First-principles data

hybrid DFT (HSE06) predicts that the aluminum–yttrium complex (Al_Zr–Y_Zr) in monoclinic ordered Hf₀.₅Zr₀.₅O₂ [Pc] (chemically ordered alloy) has a binding energy (positive if they attract) (Fermi level at mid-gap) of -0.04 eV, a binding energy (positive if they attract) (Fermi level at the conduction band's bottom) of -0.04 eV and a binding energy (positive if they attract) (between neutral defects) of 1.28 eV.
hybrid DFT (HSE06) predicts that the indium–lutetium complex (In_Hf–Lu_Hf) in monoclinic hafnium oxide (remark: the host may rearrange around In_Hf–Lu_Hf(0)) has a binding energy (positive if they attract) (between neutral defects) of 1.31 eV.
DFT (r2SCAN) predicts that the indium–vacancy complex (In_Ga–V_Ga) in β-gallium oxide (remark: In_Ga–v_Ga can rearrange into a lower defect; v_Ga can rearrange into a lower defect) has a binding energy (positive if they attract) (In_Ga(0) + v_Ga(0) → In_Ga–v_Ga(0)) of 0.22 eV and a binding energy (positive if they attract) (In_Ga(0) + v_Ga(-1) → In_Ga–v_Ga(-1)) of 0.21 eV.
DFT (r2SCAN) gives the carbon–zirconium complex (C_O–Zr_Si) in α-quartz silica [P3₂21] (remark: C_O–Zr_Si(+2) may not be converged) a binding energy (positive if they attract) (C_O(+2) + Zr_Si(0) → C_O–Zr_Si(+2)) of 1.26 eV.
hybrid DFT (HSE06) predicts that the calcium–zinc complex (Ca_Al–Zn_Al) in corundum (alumina) (remark: the host may rearrange around Ca_Al–Zn_Al(+2)) has a binding energy (positive if they attract) (Fermi level at the valence band's top) of 0.47 eV.
PBE0 predicts that the carbon–chlorine complex (C_O–Cl_O) in m-zirconia (remark: a level of C_O–Cl_O may be missing) has a binding energy (positive if they attract) (C_O(+3) + Cl_O(+1) → C_O–Cl_O(+4)) of -0.11 eV, a binding energy (positive if they attract) (C_O(+2) + Cl_O(+1) → C_O–Cl_O(+3)) of 0.34 eV, a binding energy (positive if they attract) (C_O(-2) + Cl_O(+1) → C_O–Cl_O(-1)) of 0.66 eV and a binding energy (positive if they attract) (C_O(-2) + Cl_O(0) → C_O–Cl_O(-2)) of 0.36 eV.
hybrid DFT (HSE06) gives the aluminum–phosphorus complex (Al_Ge–P_Ge) in germanium-I a binding energy (positive if they attract) (Al_Ge(-1) + P_Ge(+1) → Al_Ge–P_Ge(0)) of 0.67 eV.
hybrid DFT (HSE06) predicts that the aluminum–arsenic complex (Al_Si–As_Si) in 4H-silicon carbide has a binding energy (positive if they attract) (Al_Si(-1) + As_Si(+1) → Al_Si–As_Si(0)) of 0.45 eV.
hybrid DFT (HSE06) gives Sb on Si's site next to interstitial Cl in diamond cubic Si [Fd-3m] a binding energy (positive if they attract) (Fermi level at the conduction band's bottom) of 0.49 eV and a binding energy (positive if they attract) (between neutral defects) of 0.49 eV.
hybrid DFT (HSE06) predicts that the fluorine–hafnium complex (F_O–Hf_In) in monoclinic IGZO [P2/m] (chemically ordered alloy) has a binding energy (positive if they attract) (F_O(+1) + Hf_In(+1) → F_O–Hf_In(+2)) of -0.13 eV.